Simulation summary

| Compound | System | Functional | Remark | Total Bader charge of the molecule [e] | Bond distance within the molecule [Å] | Largest shift in position of a host atom [Å] | Strain energy E$_{strain}$ of the host glass [eV] |
|---|---|---|---|---|---|---|---|
| compacted SiO$_{2}$ glass | one CO molecule, saddle-point configuration at one amorphous cell's Si9O9 ring bottleneck, nearest atom 2.12 Å from the center in the gas-free matrix, minimum penetrant–matrix distance C–O 2.38 Å | r2SCAN+rVV10 | the glass is a bond-switching model | -0.06 | 1.138 | 0.39 | 0.68 |